Formula	Symmetry	Theory	Remark	Result
Mn$_2$O$_7$RaSm$_2$	I4/mmm	HSE06 hybrid DFT	4f levels left out	calculated gap of one spin 4.20 eV
BrI$_2$RbSr	P4/mmm	r²SCAN+rVV10 shifted to the HSE06 gap	-	onset of direct absorption at 1 per μm 4.79 eV; calculated onset above band gap 0.34 eV; onset of direct absorption at 10 per μm 5.49 eV; direct absorption at 589 nm 0.00 per μm; efficiency of an ideal solar cell 0.5 μm thick by direct absorption 0.0 %
Y4Ir3Ge	Pmm2	r2SCAN meta-GGA	-	colour CIELAB (L*) 80; colour CIELAB (a*) 1; colour CIELAB (b*) 0.00; colour CIELAB (C*) 1
C$_{16}$H$_{14}$CuI$_2$N$_2$O$_5$	P$\bar{1}$	r²SCAN+rVV10	-	energy above hull 229 meV/atom; cohesive energy 4.94 eV/atom; density 2.36 g/cm³; formation energy with spin-orbit coupling -0.268 eV/atom
NbSn	P2$_1$3	r2SCAN meta-GGA	-	mean Bader basin volume (Nb) 17.5 Å³; mean Bader basin volume (Sn) 22.8 Å³
tetradymite (Bi$_{14}$S$_8$Te$_{13}$)	-	r²SCAN+rVV10	-	band centre from the valence band top (filled shells, Te 5p) -2.16 eV; electrons per atom (filled shells, S 3p) 4.7; band centre from the valence band top (filled shells, S 3p) -2.67 eV
LiNbO$_3$ (LN)	Amm2	r2SCAN meta-GGA	-	electrons per atom (filled shells, Nb 4d) 2.5; band centre from the valence band top (filled shells, Nb 4d) -3.62 eV; electrons per atom (filled shells, O 2p) 4.9; band centre from the valence band top (filled shells, O 2p) -2.20 eV
KNiO$_9$P$_3$	R3	HSE06 hybrid DFT	-	calculated band gap 6.2 eV